DFT results

Crystal	System	Functional	Remark	Result
reaction MoO2(OH)-OMoO2OH + CH3COOH (aq, Mo-O cleavage, MoO3 cluster model)	3 additional explicit water molecules, 1 M etchant, pathway in which the metal first binds the incoming group	ωB97M-V/SMD//B3LYP-D4	this method missed its lab check; includes the metal's uptake of water; the metal may hold too few waters; forms with a further bridge, which can be much lower, were left out	Gibbs free energy of the reactant complex relative to the separated reactants at 25 °C 22.8 kJ/mol; free-energy difference at 25 °C (first intermediate, with the bond intact and a non-water entering group attached to the metal, minus separated reactants) -10.4 kJ/mol; free energy of the second transition state (formation of the Mo–O bond) relative to the isolated reactants at 25 °C 36.3 kJ/mol; relative Gibbs energy ΔG of INT2 (bond uncleaved, incoming non-water group bound to the metal, 25 °C, separated reactants as zero) 11.2 kJ/mol; free energy of the H-transfer transition state TS3 relative to the isolated reactants at 25 °C 17.8 kJ/mol; ΔG(separated reactants → Int3, 25 °C) with the bond unbroken and a new metal-bound group other than H₂O 17.7 kJ/mol
bare NiAl(110)	surface Al atom (bonded to 6 Ni and 4 Al, and to O of the adsorbate; 0.1 Å above the adsorbate-free surface's top heavy atom; one of 2 alike) beside intact adsorbed O3, coverage 1.08 per nm²	PBEsol ΔSCF on r²SCAN+rVV10 geometries	its lab check passed, but had no case like this; its calibration, in a metal, may not carry over; at best metastable, as a reacted form is lower	BE(Al 2p3/2) relative to the Fermi edge with single-line experimental calibration 72.81 eV